AM05 gives AuAg4 [Immm] a D(E) averaged from about 0.2 eV below to about 0.2 eV above EF of 0.235 states/eV per atom.

r2SCAN meta-GGA predicts that Mo2RuNb [#123] has a D(E) averaged from about 0.2 eV below to about 0.2 eV above EF of 1.004 states/eV per atom, an average vF of 3.941 10⁵ m/s, a direction-averaged ωp of 5.853 eV, an unscreened plasma energy in the basal plane of 5.682 eV, a c-axis Drude plasma frequency of 6.181 eV and a directionally averaged resistivity–mean free path product of 7.108 10⁻¹⁶ Ω m².

TPSS gives K2HfRuO6 [Fm-3m] (on the lattice of K2NbRuO6) (remark: doubtful: a missing or small moment may come from starting with too little spin, or none) a D(E) averaged from about 0.2 eV below to about 0.2 eV above EF of 0.496 states/eV per atom.

LDA (VWN) gives CuLa2 [#166] a D(E) averaged from about 0.2 eV below to about 0.2 eV above EF of 1.457 states/eV per atom and an average vF of 2.918 10⁵ m/s.

vdW-DF-cx gives VPtGe [P21/m] a D(E) averaged from about 0.2 eV below to about 0.2 eV above EF of 0.528 states/eV per atom.

HSE06 hybrid DFT gives Lu3N2 [#164] a D(E) averaged from about 0.2 eV below to about 0.2 eV above EF of 0.246 states/eV per atom.

r2SCAN meta-GGA predicts that W3Ta [#123] has a D(E) averaged from about 0.2 eV below to about 0.2 eV above EF of 0.355 states/eV per atom, an average vF of 7.825 10⁵ m/s, a direction-averaged ωp of 6.938 eV, an unscreened plasma energy in the basal plane of 6.965 eV, a c-axis Drude plasma frequency of 6.883 eV and a directionally averaged resistivity–mean free path product of 9.963 10⁻¹⁶ Ω m².

r²SCAN+SOC predicts that B2 ZrCo [#221] (remark: not the ground state) has a D(E) averaged from about 0.2 eV below to about 0.2 eV above EF of 0.552 states/eV per atom, a maximum atom-resolved spin moment of 1.484 Bohr magnetons and a maximum on-site orbital magnetic moment (absolute value) of 0.050 Bohr magnetons.

DFT (PBEsol) predicts that HfSn3Zr4C2 [Fmmm] has a D(E) averaged from about 0.2 eV below to about 0.2 eV above EF of 0.786 states/eV per atom, a GH of 28.01 GPa, a VRH Young's modulus of 77.52 GPa, a VRH Poisson's ratio of 0.384, a longitudinal wave velocity of the polycrystalline aggregate of 4.325 km s⁻¹ and a transverse wave speed cT in a polycrystalline solid of 1.878 km s⁻¹.

WC gives InLu3S [#221] a D(E) averaged from about 0.2 eV below to about 0.2 eV above EF of 0.471 states/eV per atom.

DFT-LDA predicts that NbTaCN [#51] has a D(E) averaged from about 0.2 eV below to about 0.2 eV above EF of 0.442 states/eV per atom.

HSE06 hybrid DFT predicts that BaSrCu4 [P6/mmm] has a D(E) averaged from about 0.2 eV below to about 0.2 eV above EF of 0.320 states/eV per atom.